Computed values

H adatom on Mo(110) precovered with 1.7 (CH3)3CN per nm² (supercell area of 1.75 nm²) was studied in RPBE//rev-vdW-DF2 (remark: the same calculation in rev-vdW-DF2 missed its lab check on clean surfaces; the clean surface's cell may differ in width), where its adsorption energy relative to that on the clean surface (positive = destabilized) equals -0.05 eV. Within RPBE//rev-vdW-DF2, HCOOH adsorbed on (0001)-oriented ruthenium after prior adsorption of 1.9 C₅H₅ groups per nm² (supercell area of 1.59 nm²) (remark: the same calculation in rev-vdW-DF2 missed its lab check on clean surfaces; the clean surface's cell may differ in width) is found to have an adsorption energy relative to that on the clean surface (positive = destabilized) of 0.26 eV.